Calculated properties

## RbTlTe(010) (Pnma), slab thickness = 7.7 Å
r2SCAN+D3(BJ) results
electron affinity: 2.60 eV

## ZrSnTe (P4/nmm), hafnium incorporated on the zirconium sublattice, 1-in-8 replacement
PBE results
density of states within about 0.4 eV of the Fermi level: 0.278 states/eV per atom

## Si3C (P3m1), nitrogen incorporated on the carbon sublattice (site 1 of 3), 8.33% N-doped
GFN1-xTB (tight binding) results
remark: doubtful: this method may have relaxed the cell to another structure than the given one
density of states within about 0.4 eV of the Fermi level: 0.219 states/eV per atom

## AlCu, (110) slab, about 8 Å thick, with indium in place of the outermost aluminum
PBE results
remark: doubtful
density of states within about 0.2 eV of the Fermi level: 0.307 states/eV per atom

## ZnSnAsP(010) (Cc), slab thickness = 12.2 Å
WC results
ionization potential: 4.94 eV

## Pb2TeS(110) (P4/mmm), slab thickness = 9.5 Å
TPSS results
ionization potential: 4.40 eV

## CuPt-ordered InAlP2 (R3m)
LDA results
calculated widest gap near the Fermi level: 1.193 eV
calculated gap between filled and empty levels: 1.193 eV
lab value: Al0.5In0.5P (alloy, F-43m): smallest direct gap = 2.61 eV (film, 6e+17 carriers per cm³, p-type cladding layer in laser structure, photoreflectance)

## RuCo2NiSi8 (Pmmm)
PET-OMat-S (machine-learned potential) results
volume: 13.6 Å³ per atom

## α-SnS, two-dimensional structure, 5-layer-thick film
rev-vdW-DF2 results
cleavage energy: 0.52 J/m²

## NbNi2Al (Fm-3m), zirconium incorporated on the niobium sublattice, 1-in-8 replacement
PBEsol results
substitution energy: -0.72 eV

## Y2O3 (R-3c), (0001) surface, 10.1 Å film
optB86b-vdW results
remark: doubtful: it includes the strain energy of another functional's geometry
surface energy: 1.68 J/m²
lab value: Y2O3 (cubic, Ia-3): mean surface energy = 1.66 J/m² (surface enthalpy)

## Ta3NbN4O4 (Cm), carbon incorporated on the nitrogen sublattice (next to 1 Nb and 1 Ta), 12.5% C-doped
HSE06@PBE results
calculated widest gap near the Fermi level: 1.770 eV
calculated gap between filled and empty levels: 0.629 eV
net spin moment of the cell: 1 μB
largest spin moment on one atom: 0.167 μB

## Ti2TaNi2PdGe3 (Amm2)
PBEsol results
energy of formation: -0.63 eV per atom

## TaNbN (P3m1), tungsten incorporated on the niobium sublattice, 1-in-9 replacement
PBEsol results
lattice constant a: 3.093 Å
lattice constant c: 4.792 Å
mean distance from the doped site to its 3 nearest neighbours: 2.157 Å
change in volume per atom: -0.615 %

## LiAuSn, (10-10) film, about 8 Å thick
PBE results
density of states within about 0.2 eV of the Fermi level: 0.311 states/eV per atom

## TlGeI3 (Cmcm), neutral germanium antisite on the iodine site (site 2 of 2), periodic cell with 30 atoms
HSE06@PBE results
calculated widest gap near the Fermi level: 0.951 eV
calculated gap between filled and empty levels: 0.734 eV
net spin moment of the cell: 1 μB
largest spin moment on one atom: 0.094 μB

## ZrPtSe2Te2 (Pm), sheet, 1 layer
PET-OMat-S (machine-learned potential) results
remark: doubtful: it includes the strain energy of another functional's geometry
energy of formation: -0.73 eV per atom

## Ga2AlNAs2 (Pm), neutral Al interstitial, 24-atom cell, from the pure elements
PBE results
defect formation energy: 1.41 eV

## Sn2Si5Ge7 (Cm), gallium incorporated on the silicon sublattice (site 3 of 5), 1-in-15 replacement
PBEsol results
calculated gap between filled and empty levels: 0.000 eV

## WZ AlAs, neutral vacant arsenic site, periodic cell with 36 atoms
PBEsol results
mean outward shift of the defect site's first shell of neighbours: -0.282 Å
largest shift of a host atom: 0.450 Å

## beta-CuCl(10-10), slab thickness = 12.9 Å
PBE results
remark: doubtful: it includes the strain energy of another functional's geometry
surface energy: -0.16 J/m²

## IrWO5 (Amm2), niobium incorporated on the tungsten sublattice, 1-in-4 replacement
r2SCAN results
density of states within about 0.4 eV of the Fermi level: 0.240 states/eV per atom

## Ge4SSe2Te (R3m)
PBE results
lattice constant a: 4.001 Å
lattice constant c: 41.66 Å

## Co4HfZrGe4 (Cmmm)
LDA results
volume: 13.9 Å³ per atom